First-principles data

When GaB5N4As2 in P3m1 (at 2 GPa) is calculated with r2SCAN (remark: doubtful), the density of electronic states g(E) within roughly 0.4 eV on either side of the Fermi level is 0.099 states/eV per atom. When BaZrIr₆Si₄ in P6/mmm, hexagonal is calculated with r2SCAN, the density of electronic states g(E) within roughly 0.4 eV on either side of the Fermi level is 0.320 states/eV per atom. When CoNi₃Si₈ in C2/m, monoclinic (+3.6% shear strain between [010] and [100]) is calculated with LDA, the density of electronic states g(E) within roughly 0.4 eV on either side of the Fermi level is 0.190 states/eV per atom, the elastic strain energy is 3.296 meV per atom and the shear stress is 2.207 GPa. We ran vdW-DF on CoAgNi in P3m1, trigonal (-0.75% uniaxial strain along [0001]) (remark: doubtful) and found that its density of electronic states g(E) within roughly 0.4 eV on either side of the Fermi level is 1.202 states/eV per atom, its largest atomic spin magnetic moment is 1.755 μB, its elastic strain energy is 0.451 meV per atom and its uniaxial normal stress (compression negative) is -1.302 GPa. We ran PW91 on Li₈VO₆ in R3̄, rhombohedral (+2.25% biaxial strain in the (0001) plane, other dimensions held) (remark: doubtful: the average over energy may be far from the value at the Fermi level itself, and can even change the other way) and found that its density of electronic states g(E) within roughly 0.4 eV on either side of the Fermi level is 0.242 states/eV per atom. When CuNiSeTe in Pmm2 is calculated with r2SCAN, the density of electronic states g(E) within roughly 0.4 eV on either side of the Fermi level is 0.837 states/eV per atom. We ran rev-vdW-DF2 on WSnMo₂S₈ in P6̄m2, hexagonal and found that its density of electronic states g(E) within roughly 0.4 eV on either side of the Fermi level is 0.090 states/eV per atom. When Hf₅WN₆ in P4/mmm, tetragonal is calculated with PBE, the density of electronic states g(E) within roughly 0.4 eV on either side of the Fermi level is 0.368 states/eV per atom.